Calculated properties

Within r2SCAN, OsLiO2Cl2 (#119) (remark: the magnetic order is undecided) is found to have a net spin moment of 0.02 Bohr magnetons per atom. Within DD-r2SCANH with spin-orbit coupling, PbGeTeO6 (#149) is found to have a smallest vertical gap relative to the band gap Eg, both from DD-r2SCANH of 0.36 eV. CdSc3N (#221) was studied in r2SCAN+rVV10, where its volume equals 17.5 Å³/atom. Within r2SCAN, BeNi2Si2 (#156) is found to have an enthalpy of formation of -0.42 eV/atom.